- O_i at the asymmetric 64° GB (8 9̄ 1 12)/(3 2 5̄ 1̄8), hcp Ru, site ranked 3 of 159 by stability with a machine-learned interatomic potential (1 = most stable), 0.8 solute atoms/nm²: RPBE (remark: not checked against measurements) E_seg relative to the most stable site in bulk Ru (negative if bound) -2.31 eV